Calculated properties

hcp Ag in No. 194, (0001) slab, 7.0 Å thick film by SCC-DFTB (tight binding) -> density of states within about 0.2 eV of the Fermi level 0.380 states/eV per atom
MoCrC2 in No. 164, (10-10) slab, 7.3 Å thick film by r2SCAN (remark: doubtful) -> density of states within about 0.2 eV of the Fermi level 0.506 states/eV per atom
ZrWC2 in P-6m2, (11-20) surface, 6.1 Å film by r2SCAN (remark: doubtful: it includes the strain energy of another functional's geometry) -> surface energy 2.53 J/m2
ThOs2B2 in No. 70, Zr replacing Th (ZrTh), substituted fraction x = 1/6 by PBEsol -> density of states within about 0.4 eV of the Fermi level 0.374 states/eV per atom